Computed values

When Ti5Ag [P-6m2] is calculated with r²SCAN+SOC, the cell volume per atom is 17.3 A^3/atom. When Ga2TeS [P63mc] (+1.6% biaxial strain parallel to (0001)) is calculated with rVV10, the cell volume per atom is 27.6 A^3/atom. When SnSi3S4Te4 [P1] is calculated with rVV10, the cell volume per atom is 30.3 A^3/atom. When InLu2 [P63/mmc] is calculated with r²SCAN+SOC, the cell volume per atom is 25.8 A^3/atom. We ran PET-MAD-S 1.6 (machine-learned potential) on Li2NaKTe2 [P4mm] and found that its cell volume per atom is 27.6 A^3/atom. When Al3CuRu2 [Cmmm] (under an applied pressure of 7.5 GPa) is calculated with r²SCAN+SOC, the cell volume per atom is 12.6 A^3/atom. We ran PBEsol on La2AsS [P4/mmm] and found that its cell volume per atom is 26.5 A^3/atom. We ran PET-OMat-S (machine-learned potential) on KSbTe2 [R-3m] and found that its cell volume per atom is 36.6 A^3/atom. We ran PBEsol on ZnAg2SiS2Te2 [Fmm2] and found that its cell volume per atom is 24.4 A^3/atom. We ran r2SCAN on AlZr2 [I4/mcm] (uniaxial [100] strain of +3%) and found that its cell volume per atom is 21.2 A^3/atom. We ran LDA on IrAgS2 [R3m] and found that its cell volume per atom is 16.5 A^3/atom. We ran PBEsol on Ag2Pt5Pd [Immm] (uniaxial [001] strain of +0.8%) and found that its cell volume per atom is 15.3 A^3/atom.